Computed values

Calculations on In2SnTe [I-42d] with PBEsol-1/2 yield a difference between the minimum direct gap and the fundamental gap in PBEsol-1/2 of 0.00 eV.

With PBEsol-1/2, we obtain for CdIn2GeN4 [I-42m] a difference between the minimum direct gap and the fundamental gap in PBEsol-1/2 of 0.00 eV.